Computed values

With r²SCAN on r²SCAN+rVV10 geometries, we obtain for the reaction Ge-O + NH3 → Ge-NH2 + H-O of one molecule with one Ge-O bond in GeO2 in non-crystalline form (at one 1.77 Å bond picked as typical, with the attacked Ge bonded to 4 O, and the leaving O to 2 Ge at an angle of 113° to the bond) (remark: the same calculation in r2SCAN+rVV10 missed its lab check on reaction energies; a learned potential made the glass; other bonds change too; the attacked bond doesn't fully break) a ΔE_rxn (vs. free molecule + empty glass, negative = favourable) of 0.53 eV. Calculations on the reaction CHCC* → CCC* + H* on Al-terminated D023-ZrAl3(110) with rev-vdW-DF2 (remark: not checked against measurements) yield a reaction energy with each species adsorbed separately of -0.24 eV. Calculations on the reaction N-H* + MgCp2 → N-Mg(C5H5)* + CpH (first ligand exchange) on SiO2(101) (α-cristobalite, 4.9 NH2/nm²) (1.63 nm² cell) with rev-vdW-DF2//r²SCAN+rVV10 (remark: not checked against measurements; the surface is metastable, as it has a lower form) yield an overall reaction energy ΔE (isolated reactants → isolated products) of -0.23 eV, a reaction energy ΔE from non-interacting reactants to adsorbed products, desorption not included of -0.46 eV and a desorption energy of the gaseous byproduct of 0.22 eV. Calculations on the etch step (*N)2SiF2 + CHF3(g) → (*N)SiF3 + *N(CHF2) (CHF3 breaking the Si-N back bond; once the site has reacted with 1 HF; the site also has a dative bond to *NH2) on (0001)-oriented β-Si3N4 covered by NH2 and NH species at respective areal densities of 6.0 and 6.0 per nm² (1.50 nm² cell) with r²SCAN+rVV10 (remark: not checked against measurements; other bonds change too) yield a net energy change from non-interacting reactants to product at the preferred site among those tested of -0.25 eV. Calculations on the reaction In-O + NH3 → In-NH2 + H-O of one molecule with one In-O bond in amorphous In2O3 (at one 2.24 Å bond picked as typical, with the attacked In bonded to 6 O, and the leaving O to 4 In at angles of 99°, 100° and 103° to the bond) with r²SCAN+rVV10 (remark: this method missed its lab check on reaction energies; a learned potential made the glass; other bonds change too; the search is unsure in glasses with a metal; the attacked bond doesn't fully break; includes a lasting rearrangement of the glass) yield a ΔE_rxn (vs. free molecule + empty glass, negative = favourable) of 1.68 eV. Calculations on dissociation of adsorbed Si2H6 into 2 adsorbed SiH3 on the Si-terminated NiSi2(111) surface precovered with 9.5 Cl per nm² (1.15 nm² cell) with r²SCAN+rVV10//rev-vdW-DF2 (remark: not checked against measurements; the surface itself rearranges; the layer rearranges into a higher form than its reference, and a lower one may exist) yield a reaction energy with each species adsorbed separately of 1.05 eV. Calculations on the reaction Si-F + H2S → Si-SH + HF of one molecule with one Si-F bond in amorphous silicon oxyfluoride (SiOF) whose F atomic fraction is 7% (represented by Si36F8O68) (lowest found in a search over such bonds) with r²SCAN on r²SCAN+rVV10 geometries (remark: the same calculation in r2SCAN+rVV10 missed its lab check on reaction energies; the glass is a bond-switching model) yield an E(reacted glass) + E(gas-phase by-product) − E(pristine glass) − E(gas-phase reactant) of 0.94 eV. With RPBE//rev-vdW-DF2, we obtain for the reaction chain-C6* → CCCCC* + C* on Al/Co-terminated CoAl(110) (chain-C6: a chain of bare carbon atoms) (remark: not checked against measurements) a reaction energy with each species adsorbed separately of 0.34 eV. Calculations on the ligand transfer F* + AlCl(CH3)2 → CH3* + AlFCl(CH3), which hands CH3 to a top Sc atom (originally bonded to 5 F; already with 2 CH3 in place of as many F) on ScF3(100) at its fivefold site (1.62 nm² cell) with rev-vdW-DF2//r²SCAN+rVV10 (remark: not checked against measurements; other bonds change too) yield a final-state energy before desorption, relative to the separated reactants of 0.34 eV. Calculations on the etch step (*Si)2(*SiCl)SnCl + Cl2(g) → (*Si)2SnCl2 + *SiCl2 (Cl2 breaking the Sn-Si dimer bond; Sn in place of the reacting Si atom) on (100) silicon with a 2×1 dimer reconstruction and every dimer atom singly Cl-terminated (1.18 nm² cell) with rev-vdW-DF2//r²SCAN+rVV10 (remark: not checked against measurements; other bonds change too; the product isn't quite the equation's) yield an E_rxn (product minus isolated reactants) of -1.90 eV. With optB88-vdW//rev-vdW-DF2, we obtain for the reaction Zr(CH3)2Cp2* → Zr(CH3)2(Cp)* + (Cp)* on Si-terminated ZrSi2(021) (axes c < a < b) (remark: this method puts whole depositions too far uphill) a reaction energy with each species adsorbed separately of -0.22 eV. Calculations on *N2O → *N2 + *O on Rh(111) predosed with chlorine to 6.0 atoms nm⁻² (1.01 nm² cell) with r²SCAN+rVV10//rev-vdW-DF2 (remark: not checked against measurements; the slab's lower magnetic state isn't used) yield a reaction energy with each species adsorbed separately of -2.19 eV. Calculations on HCOOH* → CHOH* + O* on Ru(10-15) precovered with 1.2 dmbd nm⁻² (1.69 nm² cell, dmbd: 2,3-dimethylbutadiene) with optB88-vdW//rev-vdW-DF2 (remark: not checked against measurements; an adsorbed state may be short-lived) yield a reaction energy with each species adsorbed separately of -0.76 eV. With RPBE//rev-vdW-DF2, we obtain for Al(CH3)2Cl2* + RuCl3* → Ru(CH3)Cl3* + Al(CH3)Cl2* on RuAl(110) (Al/Ru termination) (remark: this method puts whole depositions too far uphill; a bond is so stretched that an adsorbate may be little more than its pieces) a reaction energy with each species adsorbed separately of -1.16 eV. Calculations on the reaction CHCHCC* → C2H2* + C2* on Si/Ti-terminated C54-TiSi2(131) (axes a < b < c) with rev-vdW-DF2 (remark: not checked against measurements) yield a reaction energy with each species adsorbed separately of 0.08 eV. Calculations on the reaction Al-N + H2S → Al-SH + H-N of one molecule with one Al-N bond in AlN in non-crystalline form (at one 1.97 Å bond picked as typical, with the attacked Al bonded to 4 N, and the leaving N to 4 Al at angles of 89°, 107° and 112° to the bond) with PBE0-D3(BJ) on r²SCAN+rVV10 geometries (remark: the same calculation in r2SCAN+rVV10 missed its lab check on reaction energies; a learned potential made the glass; other bonds change too; the search is unsure in glasses with a metal; the molecule falls apart with no barrier) yield a ΔE_rxn (vs. free molecule + empty glass, negative = favourable) of 3.80 eV. With r²SCAN+rVV10//rev-vdW-DF2, we obtain for the CH2OH* → HCHO* + H* step on the (101) face of Al/Cu-terminated θ-CuAl2 (remark: not checked against measurements) a reaction energy with each species adsorbed separately of -0.61 eV. With RPBE//r²SCAN+rVV10, we obtain for the ligand transfer F* + SiCl4 → Cl* + SiFCl3, which hands Cl to a top Al atom (originally bonded to 3 O and 3 F; already with 2 Cl in place of as many F) on (0001) surface of fluorinated α-Al2O3, 15.3 F atoms/nm² (1.37 nm² cell) (remark: not checked against measurements; a surface atom is also pulled from its site; the product has a lower form) an overall reaction energy, separated reactants to separated products of 0.61 eV and a desorption energy of the product molecule of -0.71 eV. Calculations on the reaction Ni(tmeda)(C2H5)Cl* → Ni(tmeda)(C2H4)Cl* + H* on Al-terminated NiAl(100) (tmeda: tetramethylethylenediamine) with RPBE//rev-vdW-DF2 (remark: this method puts whole depositions too far uphill; a bond is so stretched that an adsorbate may be little more than its pieces; a pose with a barely broken bond is lower) yield a reaction energy with each species adsorbed separately of -0.84 eV. Calculations on Ta(CH3OH)(CH3O)(NH2)* → Ta(CH3O)(NH2)* + CH3OH* on the N-terminated ε-TaN(10-11) surface with r²SCAN+rVV10//rev-vdW-DF2 (remark: this method puts whole depositions too far uphill) yield a reaction energy with each species adsorbed separately of -0.37 eV. Calculations on the reaction Si-Si + HCl → Si-Cl + H-Si of one molecule with one Si-Si bond in amorphous Si40O70 (SiOₓ, x = 1.75) (at one 2.34 Å bond picked as typical, with the attacked Si bonded to 3 O and 1 Si, and the leaving Si to 3 O and 1 Si at angles of 102°, 115° and 120° to the bond) with r²SCAN on r²SCAN+rVV10 geometries (remark: the same calculation in r2SCAN+rVV10 missed its lab check on reaction energies; the glass is a bond-switching model) yield a ΔE_rxn (vs. free molecule + empty glass, negative = favourable) of 0.29 eV. With r²SCAN+rVV10//rev-vdW-DF2, we obtain for the Langmuir–Hinshelwood step Zn(C2H5)(a) + H(a) → Zn(a) + C2H6(a) on the (111) face of Pt (remark: this method puts whole depositions too far uphill) a reaction energy with each species adsorbed separately of -0.04 eV. Calculations on NH2N(ads) → NHN(ads) + H(ads) on the Ir(100) surface with RPBE//rev-vdW-DF2 (remark: not checked against measurements) yield a reaction energy with each species adsorbed separately of -0.40 eV. With RPBE//rev-vdW-DF2, we obtain for SiH2Cl2(ads) → SiHCl2(ads) + H(ads) on Si-terminated IrSi(011), axes b < a < c, at an Si precoverage of 7.6 nm⁻² (1.57 nm² cell) (remark: not checked against measurements; a pose with a barely broken bond is lower; an adsorbed state may be short-lived) a reaction energy with each species adsorbed separately of -0.90 eV. Calculations on the elementary step Al(CH3)ClI* → Al(CH3)I* + Cl* on the Al/Cu-terminated η2-CuAl(001) surface, with cell axes ordered b < c < a with RPBE//rev-vdW-DF2 (remark: this method puts whole depositions too far uphill) yield a reaction energy with each species adsorbed separately of 0.18 eV. With RPBE//rev-vdW-DF2, we obtain for the reaction SiH2Cl2* → SiH2Cl* + Cl* on Si-terminated NbSi2(10-12) precovered with 7.8 CH3O per nm² (1.53 nm² cell) (remark: not checked against measurements; the surface itself rearranges; an adsorbed state may be short-lived; it may split as it lands; the layer rearranges into a higher form than its reference, and a lower one may exist) a reaction energy with each species adsorbed separately of 1.71 eV. With r²SCAN+rVV10//rev-vdW-DF2, we obtain for the SiH3SiH2–H bond-breaking step Si2H6* → SiH3SiH2* + H* on Si-terminated t-MoSi2(112) with 2.4 (CH3)3CN nm⁻² preadsorbed (1.65 nm² cell) (remark: not checked against measurements) a reaction energy with each species adsorbed separately of -0.97 eV. With RPBE//rev-vdW-DF2, we obtain for the reaction HfCpN* + H* → HfN* + CpH* on Hf/N-terminated HfN(100) (remark: this method puts whole depositions too far uphill) a reaction energy with each species adsorbed separately of 1.43 eV. With r²SCAN+rVV10, we obtain for the etch step (*Ge)SiBr3 + H(g) → *Ge• + SiHBr3(g) (H• breaking the last Si-Ge back bond, from the Si side) on Ge(111) with every top Ge atom bearing a single H (1.25 nm² cell) (remark: not checked against measurements) an overall reaction energy, separated reactants to separated products of -0.96 eV, a final-state energy before desorption, relative to the separated reactants of -1.32 eV and a desorption energy of the product molecule of 0.36 eV. With rev-vdW-DF2, we obtain for CH3NC(CH3)NCH* → CH3CNCH* + CH3N* on Co/Si-terminated CoSi2(110) (remark: not checked against measurements) a reaction energy with each species adsorbed separately of -0.24 eV. Calculations on the reaction Ni(CO)4* → Ni(CO)3* + CO* on Ni-terminated δ-Ni2Si(100) (axes b < a < c) with RPBE//rev-vdW-DF2 (remark: this method puts whole depositions too far uphill) yield a reaction energy with each species adsorbed separately of -1.65 eV. Calculations on the reaction (Cp)* → cyclo[CCHCHCHCH]* + H* on Al-terminated Ni2Al3(10-11) with optB88-vdW//rev-vdW-DF2 (remark: not checked against measurements) yield a reaction energy with each species adsorbed separately of -0.01 eV.